Computed values

YGaCu2O2Se2 [P4mm] by DFT-PBEsol => computed electronic band gap 0.00 eV